First-principles data

The Y–vacancy complex ($\mathrm{Y_{Al}}$–$\mathrm{V_{Al}}$) in AlN (charge -2, spin 1/2, about Cs symmetry, nucleus: N with 3 Al at 1.81 to 2.06 Å and 1 Y at 2.17 Å, 2.91 Å from the atom with the most spin) was studied in PBEsol on HSE06 geometries, where its isotropic part of the nitrogen-14 hyperfine tensor equals 5.64 MHz, its ¹⁴N anisotropic hyperfine constant b (A∥ = a + 2b) equals 3.47 MHz, its C$_Q$(¹⁴N) equals -1.11 MHz and its Voronoi atomic spin population ρ equals 0.073 electrons.
Within hybrid DFT (HSE06), an Ag interstitial ($\mathrm{Ag_{i}}$) in GaN (charge +2, spin 1/2, about Cs symmetry, nucleus: N with 4 Ga at 1.94 to 1.95 Å, 2.76 Å from the atom with the most spin) is found to have an isotropic part of the nitrogen-14 hyperfine tensor of 7.12 MHz, a ¹⁴N anisotropic hyperfine constant b (A∥ = a + 2b) of 3.14 MHz, a C$_Q$(¹⁴N) of 0.26 MHz, an EFG asymmetry parameter η of 0.34, a Voronoi atomic spin population ρ of 0.056 electrons and an integrated s spin density inside the atomic PAW sphere of 0.003 electrons.
Within PBEsol on HSE06 geometries, the O–O complex ($\mathrm{O_{N}}$–$\mathrm{O_{N}}$) in h-BN (P6$_3$/mmc, No. 194) (at the measured lattice, charge +1, spin 1/2, about Cs symmetry, nucleus: N with 3 B at 1.43 to 1.48 Å, 2.9 Å from the atom with the most spin) is found to have an isotropic part of the nitrogen-14 hyperfine tensor of 1.86 MHz, a ¹⁴N anisotropic hyperfine constant b (A∥ = a + 2b) of 0.22 MHz, a C$_Q$(¹⁴N) of -0.26 MHz and a Voronoi atomic spin population ρ of 0.004 electrons.
Within r²SCAN on HSE06 geometries, the Hf–Si complex ($\mathrm{Hf_{Si}}$–$\mathrm{Si_{N}}$) in beta-Si$_3$N$_4$ (P6$_3$/m, No. 176) (charge -2, spin 1/2, on the N site with 3 Si at a mean 1.74 Å, about C1 symmetry, nucleus: N with 3 Si at 1.70 to 1.83 Å, 2.73 Å from the atom with the most spin) (remark: in a test radical the isotropic part was over 25% off the all-electron value) is found to have an isotropic part of the nitrogen-14 hyperfine tensor of 3.18 MHz and a ¹⁴N anisotropic hyperfine constant b (A∥ = a + 2b) of 1.49 MHz.